First-principles data

Task: estimate the DFT (r2SCAN) result for a threefold-coordinated Si atom with one dangling bond and three O neighbours, near the interface between SiO2 and Si0.75Ge0.25(001) strained to the Si lattice (3.6 Å into the amorphous SiO2 from interface 2, total charge 0, reaction: Si• + NH3 → Si-NH2 + H) (remark: one path at one site in one model; the bonds that change differ from those named; an end point may not be fully relaxed; not checked against measurements).
Answer: apparent reaction barrier measured from the isolated neutral dangling bond and gaseous NH3 -0.12 eV

Q: What does r2SCAN+rVV10 give for a Si•(O₂Si) dangling bond near the Si(110)/SiO2 boundary (1.4 Å into the amorphous SiO2 from interface 1, total charge 0, reaction: Si• + NH3 → Si-NH2 + H) (remark: one path at one site in one model; the bonds that change differ from those named; the released atom ends up bonded, not free; only one step of a longer route, starting from an intermediate; not checked against measurements)?
A: The apparent reaction barrier measured from the isolated neutral dangling bond and gaseous NH3 is 0.04 eV.